Mg4Ni3AgSb4 (space group P-43m, no. 215) by DFT (LDA) → mixing energy relative to MgNiSb and MgAgSb in the F-43m structure -2.007 meV per atom